Calculated properties

1. ordered PdIn₀.₇₅Al₀.₂₅ (R3, no. 146): DFT (r2SCAN) lattice constant a 7.360 Å, lattice constant c 8.721 Å
2. BaIrRhB2 (I-4m2): DFT (r2SCAN) lattice constant a 3.924 Å, lattice constant c 11.45 Å